First-principles data

Compound & Symmetry & Method & Cell volume per atom [Å^3/atom] \\
\hline
B2C2Y & #140 & rev-vdW-DF2 & 10 \\
C4Hf3Ta & #123 & DFT-HSE06 & 12 \\
Cu2GaGeLa & #107 & r2SCAN+SOC & 18 \\
RbRhSe2 & R-3m & PET-OMat-S (machine-learned potential) & 25 \\